Within DFT-r2SCAN, Ir (11-20) (R-3m) (10.8 Å thick film) is found to have an average nearest-neighbor distance ⟨dNN⟩ of 2.616 Å, a film thickness (nucleus to nucleus) of 9.229 Å and a minimum nearest-neighbour distance of 2.581 Å.
A neutral La interstitial in La2ZnO2 (I4/mmm) (25-atom cell) was studied in DFT-PBEsol, where its density of states within about 0.4 eV of the Fermi energy equals 0.571 states/eV per atom.
Zr3NbGa2C2 (11-20) (P3m1) (4.9 Å thick film) was studied in DFT-r2SCAN, where its WF equals 3.44 eV.
Within HISS, Ti4Cu3O12 (Im-3) is found to have a density of states within about 0.4 eV of the Fermi energy of 0.282 states/eV per atom.
BaCo2N2 (I4/mcm) was studied in DFT-PBEsol, where its computed E_gap equals 0.00 eV.
ScHfZr2 (001) (Pnma) (19.2 Å thick film) was studied in DFT-r2SCAN, where its density of states within about 0.2 eV of the Fermi energy equals 0.867 states/eV per atom.
An Ag atom occupying a Pd lattice site (Ag_Pd) (next to 2 Co, 5 Ni and 5 Pd) in Co2Pd3Ni3 (Cm) (1 out of 9) was studied in DFT-HSE06, where its density of states within about 0.4 eV of the Fermi energy equals 0.280 states/eV per atom, its spin polarization around the Fermi energy equals -25.01 %, its net spin magnetisation per cell equals 23.99 μ_B and its largest on-site spin moment equals 2.313 μ_B.
Within DFT-r2SCAN, the (100) surface of Ca2Pt2Pd2P3 (I-4m2) (6.1 Å film) (remark: doubtful) is found to have a density of states within about 0.2 eV of the Fermi energy of 0.433 states/eV per atom.
Within DFT-HSE06, Mo2Al (P-3m1) is found to have a density of states within about 0.2 eV of the Fermi energy of 0.379 states/eV per atom and an average Fermi velocity of 7.307 10⁵ m/s.
Within DFT-HSE06, Au substituting for Co (12-fold site) in Ti4Co7Ge3Si3 (R3m) (1 in 14) (remark: doubtful: the cells may differ in a second way, such as a distortion that only some of them made, so their differences needn't come from the stated change) is found to have a substitutional energy of 1.56 eV.
Ag2HgSiS4 (I-42m) was studied in PET-OMAD-S (machine-learned potential), where its formation energy equals -0.35 eV per atom.
A neutral Sn interstitial in ZrMn6GaSn5 (P-6m2) (39-atom cell) was studied in r2SCAN+rVV10 (remark: doubtful), where its net spin magnetisation per cell equals 59.38 μ_B.
Within PET-OMat-S (machine-learned potential), TiMo7N8 (P-6m2) is found to have a bulk elastic modulus of 336 GPa.
The (010) surface of MoRuGe4 (P21/m) (3.5 Å film) was studied in DFT-PBEsol, where its computed E_gap equals 0.00 eV.
Within DFT-r2SCAN, Zr2Ag3 (110) (I4/mmm) (9.5 Å thick film) is found to have a surface formation energy of 1.50 J m⁻².
Within DFT (LDA), a neutral Sb antisite on the Fe site (Sb_Fe) in skutterudite BaFe4Sb12 (calculated in a cell of 34 atoms) is found to have a density of states within about 0.4 eV of the Fermi energy of 0.438 states/eV per atom, a net spin magnetisation per cell of 0.005 μ_B and a largest on-site spin moment of 0.001 μ_B.